Crystal & Case & Functional & Remark & Result \\
\hline
H-covered 4H-SiC(0001) with bilayer steps & reaction AlCH3(g) + H* → AlH(CH3)* (insertion in a surface bond) at a surface C atom at a step's edge, 2.62 nm² cell & transition-state theory on HSE06-D3(BJ)//r2SCAN+rVV10 & not checked against measurements; a barrierless path may exist & log10 of the rate in s⁻¹ per unoccupied site for gas-phase reactant at 1 Torr crossing the barrier at 1100 °C 0.1; log10 of the rate in s⁻¹ per unoccupied site for gas-phase reactant at 1 Torr crossing the barrier at 1350 °C 0.7; log10 of the rate in s⁻¹ per unoccupied site for gas-phase reactant at 1 Torr crossing the barrier at 1600 °C 1.2; log10 k$_{ads}$→TS (k in s⁻¹) at 1100 °C 7.7; log10 k$_{ads}$→TS (k in s⁻¹) at 1350 °C 8.4 \\
baddeleyite-type hafnium(IV) oxide & Ti–S defect pair (Ti$_{\mathrm{Hf}}$–S$_{\mathrm{O}}$), charge -2, spin 1, on the O site with 3 Hf at a mean 2.08 Å, about C1 symmetry, nucleus: O with 3 Hf at 2.10 to 2.15 Å and 1 Ti at 2.22 Å, 2.22 Å from the atom with the most spin & HSE06 hybrid DFT & - & ¹⁷O isotropic hyperfine coupling constant 1.03 MHz; anisotropic ¹⁷O hyperfine coupling constant b (A∥ = a + 2b) 1.17 MHz; Voronoi spin population of the atom 0.044 electrons; p-orbital spin population in the atom's PAW sphere 0.007 electrons \\
isolated Sb adatom on Pt(111) at an A step (square microfacet) & - & DFT (PBEsol) & - & d(Pt)_min at the bottom of the step 2.66 Å; Bader atomic charge at the step foot 0.79 e; magnitude of the Hirshfeld-partitioned spin moment at the step foot 0.00 μB \\
amorphous In-Ga mixed oxide with a molar In-to-Ga ratio of 1:1 & Ga atom (bonded to 5 O; 3.04 Å from the defect) at interstitial H (charge +1; as a hydroxyl; nearest metals Ga at 2.4 Å, In at 2.6 Å, In at 2.6 Å, In at 2.7 Å and In at 2.9 Å) & LAK on r2SCAN geometries & such values missed their lab check; a learned potential made the glass & C_Q(⁷¹Ga) -15.1 MHz \\
amorphous In-Zn mixed oxide with a molar In-to-Zn ratio of 1:2 & O atom (bonded to 1 In and 3 Zn; 4.00 Å from the defect) at interstitial H (charge +1; as a hydroxyl; nearest metals Zn at 2.3 Å, Zn at 2.4 Å, Zn at 2.5 Å, In at 2.6 Å and Zn at 2.7 Å) & r2SCAN meta-GGA & such values missed their lab check; a learned potential made the glass; includes a lasting rearrangement of the glass & ¹⁷O QCC (C_Q) 0.77 MHz; EFG asymmetry parameter η 0.66 \\
Ge–O bond cleavage in Ge(OH)$_3$-OGe(OH)$_3$ (a cluster model of GeO$_2$) by OH⁻ in aqueous solution & 6 additional explicit H₂O, etchant at 1 mol L⁻¹, associative reaction path & ωB97M-V/SMD//B3LYP-D4 & this method missed its lab check; the change with temperature is unreliable & Gibbs free energy of activation ΔG‡ at 80 °C for the greatest climb from the reactants or any previously reached minimum 22.4 kJ/mol; log10 of the Eyring rate constant per bond (s⁻¹) at 80 °C and 1 M etchant 9.6 \\
OH-terminated SiO$_2$(101) (α-cristobalite, single silanols, 4.9 OH nm⁻²) & etch step (*O)2(*S)SiF + HF(g) + NH3(g) → (*O)2SiF2 + *SH + NH3(g) (HF breaking the Si-S back bond, with NH3 as the proton's relay; S in place of one of the site's O neighbours), cell area 1.63 nm² & rev-vdW-DF2//r2SCAN+rVV10 & not checked against measurements & E(separated products) − E(separated reactants) 0.07 eV; overall reaction energy at the best site identified (reactants and products both separated) 0.02 eV; final-state energy relative to the separated reactants (products still adsorbed) -0.70 eV; desorption energy E$_{des}$ of the volatile product 0.77 eV \\
a shorted capacitor of tetragonal (P4mm) PbZr0.5Ti0.5O3 (001) between Ni-ended NiAl(001) electrodes & 16 cation planes thick, ending in (Zr,Ti)O2 below and PbO above, ordered alloy, CsCl-type NiAl strained to fit the film, abrupt single-domain model & RPBE on r2SCAN+rVV10 geometries & not checked against measurements; carriers spilled into the film in r2SCAN+rVV10, so barriers and fields reflect a pinned band edge, not the interface & ΔΦ$_{Bn}$ (mean of top and bottom interfaces, up minus down polarization) 0.25 eV \\